Computed values

We ran DFT (r2SCAN) on HfNiPb in F-43m and found that its density is 12.67 g/cm^3, its energy above the convex hull of competing phases is -49 meV per atom and its E_coh per atom is 5.03 eV atom⁻¹.